Simulation summary

hexagonal-diamond Ge, (101̄1) surface, hydrogen-terminated film, 17.1 Å thick
functional: DFT (PBE)
surface formation energy with respect to the bulk and H₂ molecules: 0.406 J/m²

SiGe (Amm2), (010) surface, hydrogen-terminated film, 13.9 Å thick
functional: r2SCAN meta-GGA
remark: doubtful: it includes the strain energy of another functional's geometry
surface formation energy with respect to the bulk and H₂ molecules: 0.223 J/m²

4H-SiC, (101̄0) surface, hydrogen-terminated film, 10.7 Å thick
functional: DFT (PBE)
surface formation energy with respect to the bulk and H₂ molecules: -0.079 J/m²